{"compound": "amorphous In-Zn oxide (In:Zn = 5:1)", "system": "O atom (bonded to 3 In; 2.39 Å from the defect) at interstitial H (charge -1; as H on metal; nearest metals Zn at 1.7 Å, In at 1.9 Å, In at 2.3 Å, In at 3.1 Å and In at 3.4 Å)", "method": "HSE06 on r2SCAN geometries", "remark": "such values missed their lab check; a learned potential made the glass; usually not the lowest form at this charge", "¹⁷O quadrupolar coupling constant C_Q [MHz]": 4.18}
{"compound": "amorphous multicomponent oxide with In, Ga and Zn cations in a mole ratio of 2:3:1", "system": "O atom (bonded to 2 Ga and 1 Zn; 3.78 Å from the defect) at an O vacancy with one H 2.6 Å away (charge -1; as H on metal; the missing O was bonded to 3 In; the metals nearest to the vacant site are In at 1.5 Å, In at 2.0 Å, In at 2.3 Å, Ga at 3.1 Å and Zn at 3.2 Å)", "method": "HSE06 on r2SCAN geometries", "remark": "such values missed their lab check; a learned potential made the glass; metals trap two of the electrons, and in HSE06 such forms are almost never as stable as charge +1", "¹⁷O quadrupolar coupling constant C_Q [MHz]": 4.64}
{"compound": "amorphous multicomponent oxide with In, Ga and Zn cations in a mole ratio of 3:2:1", "system": "O atom (bonded to 2 In and 1 Zn; to 2 In and 2 Zn without the defect; 3.17 Å from the defect) at an O vacancy (charge +2; the missing O was bonded to 1 In, 1 Ga and 2 Zn; nearest metals Ga at 2.3 Å, Zn at 2.3 Å, Zn at 2.5 Å, In at 2.6 Å and Zn at 3.1 Å)", "method": "DFT (r2SCAN)", "remark": "such values missed their lab check; a learned potential made the glass", "¹⁷O quadrupolar coupling constant C_Q [MHz]": 5.12, "electric-field-gradient (EFG) asymmetry η": 0.21}
{"compound": "amorphous multicomponent oxide with In, Ga and Zn cations in a mole ratio of 2:1:3", "system": "O atom (bonded to 1 In and 3 Zn; 2.49 Å from the defect) at an O vacancy holding two H (charge 0; as two H on metals; the missing O was bonded to 3 In and 1 Zn; nearest metals In at 2.0 Å, Zn at 2.3 Å, In at 2.5 Å, In at 2.5 Å and Zn at 2.6 Å)", "method": "DFT (r2SCAN)", "remark": "such values missed their lab check; a learned potential made the glass", "¹⁷O quadrupolar coupling constant C_Q [MHz]": -2.98, "electric-field-gradient (EFG) asymmetry η": 0.70}
{"compound": "In-Ga-O in the amorphous phase (In:Ga at. ratio 1:5)", "system": "O atom (bonded to 1 In and 2 Ga; 2.86 Å from the defect) at an O vacancy holding one H (charge +1; as H on metal; the missing O was bonded to 1 In and 2 Ga; nearest metals Ga at 1.9 Å, Ga at 2.1 Å, In at 2.2 Å, Ga at 3.6 Å and Ga at 3.6 Å)", "method": "LAK on r2SCAN geometries", "remark": "such values missed their lab check; a learned potential made the glass", "¹⁷O quadrupolar coupling constant C_Q [MHz]": 4.34}
{"compound": "amorphous multicomponent oxide with In, Ga and Zn cations in a mole ratio of 4:1:1", "system": "O atom (bonded to 1 In and 2 Ga; to 1 In and 3 Ga without the defect; 3.85 Å from the defect) at interstitial H (charge -1; as a hydroxyl; nearest metals In at 2.6 Å, In at 2.6 Å, In at 2.7 Å, Ga at 3.1 Å and In at 3.1 Å)", "method": "HSE06 on r2SCAN geometries", "remark": "such values missed their lab check; a learned potential made the glass; metals trap two of the electrons, and in HSE06 such forms are almost never as stable as charge +1; includes a lasting rearrangement of the glass", "¹⁷O quadrupolar coupling constant C_Q [MHz]": 5.30}
{"compound": "amorphous In-Ga-Zn oxide (In:Ga:Zn = 3:1:1)", "system": "O atom (bonded to 3 In and 1 Zn; 3.14 Å from the defect) at interstitial H (charge -1; as H on metal; nearest metals In at 1.9 Å, In at 2.0 Å, Zn at 2.7 Å, Ga at 2.9 Å and In at 3.4 Å)", "method": "HSE06 on r2SCAN geometries", "remark": "such values missed their lab check; a learned potential made the glass; usually not the lowest form at this charge", "¹⁷O quadrupolar coupling constant C_Q [MHz]": -1.63}
{"compound": "In-Zn-O in the amorphous phase (In:Zn at. ratio 1:3)", "system": "O atom (bonded to 2 In and 2 Zn; 2.86 Å from the defect) at an O vacancy holding one H (charge -1; as H on metal; the missing O was bonded to 2 In and 2 Zn; nearest metals Zn at 1.9 Å, In at 1.9 Å, Zn at 2.1 Å, In at 2.4 Å and Zn at 2.7 Å)", "method": "DFT (r2SCAN)", "remark": "such values missed their lab check; a learned potential made the glass; it may ionize in a larger cell; metals trap two of the electrons, and in HSE06 such forms are almost never as stable as charge +1", "¹⁷O quadrupolar coupling constant C_Q [MHz]": 2.10, "electric-field-gradient (EFG) asymmetry η": 0.76}
{"compound": "amorphous In-Ga-Zn oxide (In:Ga:Zn = 1:4:1)", "system": "O atom (bonded to 3 Ga; 3.18 Å from the defect) at interstitial H (charge -1; as a hydroxyl; nearest metals Ga at 2.5 Å, Ga at 2.6 Å, In at 2.8 Å, Ga at 2.8 Å and Ga at 3.6 Å)", "method": "DFT (r2SCAN)", "remark": "such values missed their lab check; a learned potential made the glass; metals trap two of the electrons, and in HSE06 such forms are almost never as stable as charge +1", "¹⁷O quadrupolar coupling constant C_Q [MHz]": 4.71, "electric-field-gradient (EFG) asymmetry η": 0.76}
{"compound": "amorphous Ga-Zn oxide (Ga:Zn = 5:1)", "system": "O atom (bonded to 2 Ga and 1 Zn at 1.81 to 2.02 Å), defect-free, quenched sample 5", "method": "DFT (r2SCAN)", "remark": "such values missed their lab check; a learned potential made the glass", "¹⁷O quadrupolar coupling constant C_Q [MHz]": 5.30, "electric-field-gradient (EFG) asymmetry η": 0.83}
{"compound": "In-Zn-O in the amorphous phase (In:Zn at. ratio 2:1)", "system": "O atom (bonded to 3 In and 1 Zn; 3.84 Å from the defect) at interstitial H (charge -1; as a hydroxyl; nearest metals Zn at 2.5 Å, Zn at 2.6 Å, Zn at 2.6 Å, In at 2.7 Å and In at 2.8 Å)", "method": "HSE06 on r2SCAN geometries", "remark": "such values missed their lab check; a learned potential made the glass; it may ionize in a larger cell; metals trap two of the electrons, and in HSE06 such forms are almost never as stable as charge +1", "¹⁷O quadrupolar coupling constant C_Q [MHz]": -2.00}
{"compound": "In-Zn-O in the amorphous phase (In:Zn at. ratio 1:5)", "system": "O atom (bonded to 4 Zn at 1.92 to 2.00 Å), quenched structure 5, no defects", "method": "HSE06 on r2SCAN geometries", "remark": "such values missed their lab check; a learned potential made the glass", "¹⁷O quadrupolar coupling constant C_Q [MHz]": -1.63}
{"compound": "amorphous Ga-Zn oxide (Ga:Zn = 1:1)", "system": "O atom (bonded to 2 Ga and 1 Zn; 3.41 Å from the defect) at an O vacancy holding one H (charge +1; as H on metal; the missing O was bonded to 3 Ga; nearest metals Ga at 1.9 Å, Ga at 2.4 Å, Ga at 2.8 Å, Zn at 2.9 Å and Zn at 3.4 Å)", "method": "HSE06 on r2SCAN geometries", "remark": "such values missed their lab check; a learned potential made the glass", "¹⁷O quadrupolar coupling constant C_Q [MHz]": 4.94}
{"compound": "amorphous In-Zn oxide (In:Zn = 1:2)", "system": "O atom (bonded to 2 In and 2 Zn; 3.92 Å from the defect) at an O vacancy (charge 0; the missing O was bonded to 5 Zn; nearest metals Zn at 1.7 Å, Zn at 1.8 Å, Zn at 2.0 Å, Zn at 2.1 Å and Zn at 2.5 Å)", "method": "DFT (r2SCAN)", "remark": "such values missed their lab check; a learned potential made the glass; it may ionize in a larger cell; the sign means little, as η is near 1", "¹⁷O quadrupolar coupling constant C_Q [MHz]": -0.72, "electric-field-gradient (EFG) asymmetry η": 0.91}
{"compound": "In-Ga-O in the amorphous phase (In:Ga at. ratio 1:2)", "system": "O atom (bonded to 1 In and 2 Ga; 3.12 Å from the defect) at an O vacancy (charge +2; the missing O was bonded to 3 In and 1 Ga; nearest metals In at 2.3 Å, In at 2.3 Å, Ga at 2.5 Å, In at 2.9 Å and Ga at 3.6 Å)", "method": "DFT (r2SCAN)", "remark": "such values missed their lab check; a learned potential made the glass; includes a lasting rearrangement of the glass", "¹⁷O quadrupolar coupling constant C_Q [MHz]": 4.27, "electric-field-gradient (EFG) asymmetry η": 0.47}
{"compound": "amorphous multicomponent oxide with In, Ga and Zn cations in a mole ratio of 1:3:2", "system": "O atom (bonded to 1 In and 3 Zn; 3.14 Å from the defect) at an O vacancy (charge 0; the missing O was bonded to 1 In, 2 Ga and 1 Zn; nearest metals In at 1.6 Å, Ga at 2.0 Å, Zn at 2.1 Å, Ga at 2.2 Å and Zn at 3.6 Å)", "method": "HSE06 on r2SCAN geometries", "remark": "such values missed their lab check; a learned potential made the glass", "¹⁷O quadrupolar coupling constant C_Q [MHz]": -1.68}
{"compound": "low-density amorphous InGaZnO4 (5.24 g/cm³)", "system": "O atom (bonded to 2 In and 1 Ga; 3.11 Å from the defect) at an O vacancy with one H 2.4 Å away (charge -1; as H on metal; the missing O was bonded to 1 Ga and 2 Zn; the metals nearest to the vacant site are Zn at 1.5 Å, Ga at 1.6 Å, Zn at 1.6 Å, Zn at 3.5 Å and Ga at 3.6 Å)", "method": "HSE06 on r2SCAN geometries", "remark": "such values missed their lab check; a learned potential made the glass; metals trap two of the electrons, and in HSE06 such forms are almost never as stable as charge +1", "¹⁷O quadrupolar coupling constant C_Q [MHz]": 4.55}
{"compound": "amorphous In-Ga-Zn oxide (In:Ga:Zn = 1:3:6)", "system": "O atom (bonded to 1 Ga and 3 Zn; 3.27 Å from the defect) at an O vacancy (charge 0; the missing O was bonded to 1 Ga and 2 Zn; nearest metals Zn at 1.3 Å, Ga at 1.6 Å, Ga at 2.8 Å, Zn at 2.9 Å and Zn at 3.4 Å)", "method": "DFT (r2SCAN)", "remark": "such values missed their lab check; a learned potential made the glass", "¹⁷O quadrupolar coupling constant C_Q [MHz]": 4.70, "electric-field-gradient (EFG) asymmetry η": 0.42}
{"compound": "amorphous Ga-Zn oxide (Ga:Zn = 2:1)", "system": "O atom (bonded to 2 Ga and 1 Zn; 2.69 Å from the defect) at an O vacancy holding two H (charge 0; as two H on metals; the missing O was bonded to 2 Ga and 2 Zn; nearest metals Ga at 2.2 Å, Ga at 2.4 Å, Zn at 2.5 Å, Zn at 2.6 Å and Ga at 3.6 Å)", "method": "HSE06 on r2SCAN geometries", "remark": "such values missed their lab check; a learned potential made the glass", "¹⁷O quadrupolar coupling constant C_Q [MHz]": 5.69}
{"compound": "amorphous multicomponent oxide with In, Ga and Zn cations in a mole ratio of 1:1:2", "system": "O atom (bonded to 1 Ga and 2 Zn; 2.93 Å from the defect) at an O vacancy (charge 0; the missing O was bonded to 1 Ga and 2 Zn; nearest metals Zn at 1.6 Å, Ga at 1.6 Å, Zn at 2.1 Å, Zn at 3.3 Å and Ga at 3.3 Å)", "method": "DFT (r2SCAN)", "remark": "such values missed their lab check; a learned potential made the glass; includes a lasting rearrangement of the glass", "¹⁷O quadrupolar coupling constant C_Q [MHz]": 3.82, "electric-field-gradient (EFG) asymmetry η": 0.33}
{"compound": "In2O3 with an amorphous structure", "system": "O atom (bonded to 4 In; to 3 In without the defect; 3.64 Å from the defect) at an O vacancy with one H 2.6 Å away (charge -1; as H on metal; the missing O was bonded to 4 In; the metals nearest to the vacant site are In at 1.8 Å, In at 2.1 Å, In at 2.3 Å, In at 3.0 Å and In at 3.9 Å)", "method": "DFT (r2SCAN)", "remark": "such values missed their lab check; a learned potential made the glass; it may ionize in a larger cell; metals trap two of the electrons, and in HSE06 such forms are almost never as stable as charge +1", "¹⁷O quadrupolar coupling constant C_Q [MHz]": -3.00, "electric-field-gradient (EFG) asymmetry η": 0.51}
{"compound": "amorphous In-Ga oxide (In:Ga = 2:1)", "system": "O atom (bonded to 2 In and 2 Ga; 3.36 Å from the defect) at an O vacancy holding one H (charge +1; as H on metal; the missing O was bonded to 1 In and 2 Ga; nearest metals In at 1.6 Å, Ga at 1.9 Å, Ga at 3.2 Å, In at 3.2 Å and Ga at 3.3 Å)", "method": "LAK on r2SCAN geometries", "remark": "such values missed their lab check; a learned potential made the glass; includes a lasting rearrangement of the glass", "¹⁷O quadrupolar coupling constant C_Q [MHz]": 1.70}
{"compound": "amorphous In-Ga-Zn oxide (In:Ga:Zn = 1:1:4)", "system": "O atom (bonded to 1 Ga and 2 Zn; 3.19 Å from the defect) at an O vacancy (charge 0; the missing O was bonded to 2 In and 2 Zn; nearest metals In at 1.5 Å, Zn at 1.8 Å, Zn at 2.2 Å, Ga at 3.0 Å and In at 3.1 Å)", "method": "DFT (r2SCAN)", "remark": "such values missed their lab check; a learned potential made the glass", "¹⁷O quadrupolar coupling constant C_Q [MHz]": 4.02, "electric-field-gradient (EFG) asymmetry η": 0.32}
{"compound": "Ga-Zn-O in the amorphous phase (Ga:Zn at. ratio 1:2)", "system": "O atom (bonded to 4 Zn; 2.84 Å from the defect) at an O vacancy (charge +2; the missing O was bonded to 2 Ga and 2 Zn; nearest metals Zn at 2.1 Å, Ga at 2.5 Å, Ga at 2.6 Å, Ga at 2.6 Å and Zn at 2.7 Å)", "method": "HSE06 on r2SCAN geometries", "remark": "such values missed their lab check; a learned potential made the glass", "¹⁷O quadrupolar coupling constant C_Q [MHz]": 2.66}
{"compound": "In-Ga-O in the amorphous phase (In:Ga at. ratio 1:1)", "system": "O atom (bonded to 2 In and 1 Ga; 3.94 Å from the defect) at interstitial H (charge +1; as a hydroxyl; nearest metals Ga at 2.5 Å, In at 2.7 Å, In at 2.7 Å, Ga at 2.8 Å and In at 3.1 Å)", "method": "HSE06 on r2SCAN geometries", "remark": "such values missed their lab check; a learned potential made the glass; the sign means little, as η is near 1", "¹⁷O quadrupolar coupling constant C_Q [MHz]": 3.20}
{"compound": "amorphous In-Ga-Zn oxide (In:Ga:Zn = 1:2:1)", "system": "O atom (bonded to 1 In, 1 Ga and 1 Zn; to 3 Ga without the defect; 2.73 Å from the defect) at interstitial H (charge -1; as H on metal; nearest metals Ga at 1.5 Å, Ga at 2.6 Å, Ga at 2.8 Å, Ga at 3.4 Å and Zn at 3.4 Å)", "method": "LAK on r2SCAN geometries", "remark": "such values missed their lab check; a learned potential made the glass; usually not the lowest form at this charge; includes a lasting rearrangement of the glass", "¹⁷O quadrupolar coupling constant C_Q [MHz]": -3.15}
{"compound": "amorphous In-Ga oxide (In:Ga = 3:1)", "system": "O atom (bonded to 3 In and 1 Ga; 2.98 Å from the defect) at an O vacancy holding one H (charge -1; as H on metal; the missing O was bonded to 2 In and 2 Ga; nearest metals Ga at 1.8 Å, In at 2.3 Å, In at 2.6 Å, Ga at 3.4 Å and Ga at 3.5 Å)", "method": "LAK on r2SCAN geometries", "remark": "such values missed their lab check; a learned potential made the glass; the structure isn't a minimum in HSE06; it may ionize in a larger cell; metals trap two of the electrons, and in HSE06 such forms are almost never as stable as charge +1; includes a lasting rearrangement of the glass", "¹⁷O quadrupolar coupling constant C_Q [MHz]": -3.07}
{"compound": "amorphous multicomponent oxide with In, Ga and Zn cations in a mole ratio of 5:1:3", "system": "O atom (bonded to 3 In; 2.44 Å from the defect) at an O vacancy holding one H (charge -1; as H on metal; the missing O was bonded to 4 In; nearest metals In at 1.8 Å, In at 1.9 Å, In at 2.1 Å, In at 2.8 Å and Ga at 3.7 Å)", "method": "LAK on r2SCAN geometries", "remark": "such values missed their lab check; a learned potential made the glass; it may ionize in a larger cell; metals trap two of the electrons, and in HSE06 such forms are almost never as stable as charge +1", "¹⁷O quadrupolar coupling constant C_Q [MHz]": 4.68}
{"compound": "amorphous multicomponent oxide with In, Ga and Zn cations in a mole ratio of 2:1:2", "system": "O atom (bonded to 3 In; 2.81 Å from the defect) at an O vacancy (charge 0; the missing O was bonded to 1 In, 1 Ga and 1 Zn; nearest metals Ga at 1.6 Å, In at 1.6 Å, Zn at 2.0 Å, In at 3.3 Å and Zn at 3.4 Å)", "method": "DFT (r2SCAN)", "remark": "such values missed their lab check; a learned potential made the glass", "¹⁷O quadrupolar coupling constant C_Q [MHz]": 5.09, "electric-field-gradient (EFG) asymmetry η": 0.55}